First-principles data

* AlN with dual cation substitution by Zn (16.7%) and Zr (16.7%) in the layered-hexagonal (h-BN-type) phase, layers held planar, clamped to the wurtzite phase's (0001) plane at 0% biaxial strain, one quasi-random Al32Zn8Zr8N48 cell: DFT-r2SCAN (remark: the same calculation in HSE06 missed its lab check) calculated Eg (counting any defect levels) 1.13 eV
* amorphous In-Ga-Zn oxide (In:Ga:Zn = 1:1:2), O atom (bonded to 1 In and 3 Zn; 2.92 Å from the defect) at an O vacancy with one H 4.3 Å away (charge -1; as H on metal; the missing O was bonded to 2 In and 2 Zn; the metals nearest to the vacant site are In at 1.7 Å, Zn at 1.9 Å, Zn at 2.0 Å, Zn at 2.6 Å and Zn at 3.3 Å): DFT-r2SCAN (remark: such values missed their lab check; a learned potential made the glass; it may ionize in a larger cell; metals trap two of the electrons, and in HSE06 such forms are almost never as stable as charge +1; includes a lasting rearrangement of the glass) C_Q (e²qQ/h) of ¹⁷O 1.24 MHz, quadrupolar asymmetry 0.75
* diamond cubic Si [Fd-3m], Sn on Si's site next to interstitial Cu, net spin 0 μB at charge +1 and 1 μB at charge 0: HISS (remark: depends on the cell's size) mass-weighted structural difference ΔQ = (Σ mi ΔR_i²)^½ between charge states +1 and 0 0.25 amu^½ Å, maximum displacement of any atom between the q = +1 and q = 0 geometries 0.01 Å
* α-cristobalite SiO2(101) with a single-silanol density of 4.9 nm⁻², reaction O-Ta(NMe2)2(OH)2* + H2O → O-Ta(NMe2)(OH)3* + HNMe2 (co-reactant's ligand exchange; following O-H* + Ta(NMe2)5 → O-Ta(NMe2)4* + HNMe2 and then O-Ta(NMe2)4* + H2O → O-Ta(NMe2)3(OH)* + HNMe2 and then O-Ta(NMe2)3(OH)* + H2O → O-Ta(NMe2)2(OH)2* + HNMe2; the grafted Ta is bonded to one O and one OH of the surface), 1.63 nm² cell: r2SCAN+rVV10 calculated thin-slab Eg including surface states prior to reaction 3.61 eV, calculated transition-state bandgap of the thin slab with surface states included 3.23 eV, calculated E_LUMO − E_HOMO of the thin slab after the step (surface states counted, any volatile product removed) 3.59 eV